Computed values

compound	space group	theory	V(300 K) from first-order QHA with HSE06 [A^3/atom]	fraction of the positive contribution to thermal expansion canceled by modes with negative Grüneisen parameters at 300 K (HSE06) [%]
Mg5SeS4	R3m	first-order quasi-harmonic phonons in HSE06+D3 (with r2SCAN's k-mesh correction)	17.56	0.00